First-principles data

crystal, symmetry, case, theory, remark, "activation energy for C-vacancy-mediated diffusion at equilibrium under Ti-rich conditions, referenced to the most stable site [eV]", "Q (V_C mechanism, equilibrium, C-rich, from the most stable site) [eV]"
TiC, "Fm-3m, #225", "solute Cd atoms, chemical-potential range limited by precipitation of the pure elements or by vacancies forming spontaneously, without other compounds as competing phases", RPBE on r2SCAN geometries, the same calculation in r2SCAN missed its lab check, 2.79, 3.29